* Ti2CN (I41/amd), W diffusing by the vacancy mechanism, ordered alloy, substitutional on the Ti site, paired with a Ti vacancy: r2SCAN QTAIM charge of W in the ground-state configuration 1.90 e, m_W, lowest-energy state 0.0 μB, defect-induced volume change upon relaxation, lowest-energy state -1.2 Å3, shortest W–C interatomic distance in the most stable configuration 1.97 angstrom, shortest W–N interatomic distance in the most stable configuration 2.14 angstrom
* clean RuAl(110) surface, surface Al atom (bonded to 6 Ru and 2 Al, and to F of the adsorbate; 0.1 Å above the adsorbate-free surface's top heavy atom; one of 2 alike) beside intact adsorbed MoF6, adsorbate coverage of 1.00 per nm²: PBEsol ΔSCF on r2SCAN+rVV10 geometries (remark: its lab check passed, but had no case like this; partly dissociated, with a bond stretched by over 18%; at best metastable, as a reacted form is lower) Al 2p3/2 CLS relative to the substrate component 0.74 eV
* InGaZnO4 (amorphous, quench rate = 270 K/ps), Ga atom (bonded to 5 O; 3.64 Å from the defect) at an O vacancy holding two H (charge +2; as one H on metal and a hydroxyl; the missing O was bonded to 2 Ga and 1 Zn; nearest metals Ga at 1.8 Å, Zn at 1.9 Å, Ga at 2.4 Å, In at 2.8 Å and Zn at 3.6 Å): LAK on r2SCAN geometries (remark: such values missed their lab check; a learned potential made the glass; includes a lasting rearrangement of the glass; the sign means little, as η is near 1) C_Q(⁷¹Ga) -20.4 MHz
* Rh(211) with adsorbed CH2CO: detailed balance with unit sticking on r2SCAN+rVV10//rev-vdW-DF2 (remark: the same calculation in rev-vdW-DF2 missed its lab check on binding energies; the slab's lower magnetic state isn't used) log10 of the desorption rate constant in s⁻¹ at 200 °C -7.6, log10 of the desorption rate constant in s⁻¹ at 300 °C -3.2, log10 of the desorption rate constant in s⁻¹ at 400 °C 0.0